Simulation summary

HfZr (space group P-6m2), under -3% of biaxial strain in the (0001) plane / DFT-PBEsol / unit-cell edge length a: 3.076 angstrom / cell parameter along the c axis: 5.174 angstrom